Computed values

HSE06 on r²SCAN geometries run on a-InGaZnO4 (low density, 5.53 g/cc), O atom (neighbours Ga at 1.94 Å (which has 5 O), In at 2.08 Å (4 O), In at 2.19 Å (6 O); 3.5 Å from the defect) at an O vacancy (charge 0; the missing O was bonded to 2 In and 2 Ga; nearest metals Ga at 1.7 Å, In at 1.8 Å, In at 2.4 Å, Ga at 2.5 Å and In at 3.3 Å) (remark: such values missed their lab check; a learned potential made the glass) finished: electric quadrupole coupling constant C_Q of the O-17 nucleus = 4.99 MHz, η (EFG) = 0.47
transition-state theory on r²SCAN+rVV10 run on amorphous SiO2 with 4.1×10¹⁴ OH/cm², reaction O-H* + MoO2Cl2 → O-MoO2Cl* + HCl at a full inhibitor layer of tris(dimethylamino)(methyl)silane (bound by SiMe(NMe2)3 + H* → SiC5H15N2* + C2H7N; 1.4 per nm²), 1.45 nm² periodic slab, gas held at 10 Pa (remark: not checked against measurements; one patch of a glass that a learned potential made; the slab has a lower form; with estimated vibrations) finished: Arrhenius Ea of the reaction from the adsorbed state at 400 °C = 0.66 eV, log₁₀ of the Arrhenius prefactor for the surface reaction starting from the adsorbed state, in s⁻¹, at 400 °C = 13.2, base-10 logarithm of the unimolecular rate constant from the adsorbed state in s⁻¹ at 400 °C = 8.3, log kb (base 10, backward reaction, s⁻¹) at 400 °C = 12.4, log10 of the reactive sticking coefficient at 400 °C = -5.4
transition-state theory on r²SCAN+rVV10 run on bare ruthenium(0001), bis(ethylcyclopentadienyl)ruthenium adsorbed on a full inhibitor layer of ethanethiol (bound by EtSH → C2H5S* + ½ H2; 6.3 per nm²), less one molecule per cell,, surface cell area 1.57 nm² (remark: not checked against measurements; with estimated vibrations) finished: molecular desorption activation energy from the local Arrhenius slope at 250 °C = 0.54 eV, log₁₀ of the Arrhenius prefactor for desorption of the intact molecule, in s⁻¹, at 250 °C = 18.2, 150 °C rate constant for desorption as the intact molecule, as log10(k/s⁻¹) = 11.8, 250 °C rate constant for desorption as the intact molecule, as log10(k/s⁻¹) = 13.0
HSE06 run on monoclinic HfO2 (P21/c), Fe on Hf's site, charge +2, spin 3, about C1 symmetry, nucleus: O with 3 Hf at 2.14 to 2.21 Å, 2.91 Å from the atom with the most spin (remark: a lower, rearranged state exists) finished: isotropic ¹⁷O HFCC = -8.20 MHz, anisotropic part b of the ¹⁷O hyperfine interaction (A∥ = a_iso + 2b) = -20.1 MHz, eQV_zz/h at the ¹⁷O nucleus = -12.7 MHz, quadrupole asymmetry parameter = 0.03, integrated spin magnetization in the atom's Voronoi volume = 0.767 electrons, integrated s spin density inside the atomic PAW sphere = 0.012 electrons